Computed values

* β-Ta2N, neutral Ta-site vacancy, supercell size: 27 atoms: rSCAN density of states within about 0.4 eV of the Fermi level 0.334 states/eV per atom